Calculated properties

At the r2SCAN+D3(BJ)+SOC level, Se substituting for P in La8SbP3Te4 (space group R-3m) (1 in 6) (remark: doubtful: it includes the strain energy of another functional's geometry) shows a substitution energy of -0.75 eV. According to PBEsol+DMFT, the zirconium titanium selenide ZrTiSe6 (space group P-1) has a theoretical band gap of 0.39 eV. According to DFT-HSE06, the cadmium zinc selenide Cd5Zn2Se7 (space group R3m) has a lattice parameter a of 7.359 angstrom, a lattice constant b of 4.249 angstrom and a c lattice constant of 24.56 angstrom. According to DD-r2SCANH, a calcium substitutional on copper (CaCu) (site 1 of 5) in copper tungsten oxide Cu2WO4 (space group P-1) (1 in 8) (remark: doubtful: the result may have an error that comes from the set-up or the analysis) has a max. atomic spin moment ms of 0.338 μ_B. According to optPBE-vdW, a neutral Ba interstitial in BaZn2Bi2 (space group I4/mmm) (25-atom cell, from the pure elements) (remark: doubtful: it includes the strain energy of another functional's geometry) has an E_f of 2.27 eV. At the DFT-r2SCAN level, Ge substituting for Mo in beta-MoSi2 (space group P6222) (1 in 9) (remark: doubtful: the result may have an error that comes from the set-up or the analysis) shows an average nearest-neighbor distance at the 10-coordinate dopant site of 2.672 angstrom. According to rVV10, a sheet of ZnPSeS2 (space group C2/m) (1 layer) has an E_form of -0.36 eV per atom. According to DFT-r2SCAN, the indium gallium antimonide In7GaSb8 (space group Pmm2) has a lattice parameter a of 4.606 angstrom, a lattice constant b of 9.210 angstrom and a c lattice constant of 12.99 angstrom.